First-principles data

## Rb2NaMnH6 (space group P-3m1), (11-20) surface, 5.9 Å film
MACE-MPA-0+D3(BJ) (machine-learned potential) results
surface energy: 0.32 J/m²

## As2MnPdSr (space group I-4m2)
MACE-MPA-0 (machine-learned potential) results
remark: doubtful: it relaxed to a cell whose proportions differ from the given one's by over 8%
energy of formation: -0.67 eV per atom